First-principles data

At the r²SCAN+rVV10 level, a cluster of 5 Mo atoms on graphene (prior to any reaction with the substrate) (remark: this method missed its lab check) shows an energy of the heaped or upright form less the flat-lying form of -1.88 eV.